Computed values

Q: What does r2SCAN meta-GGA give for intermetallic LaPtAl₃(110) surface in I4mm?
A: The work function is 3.8 eV.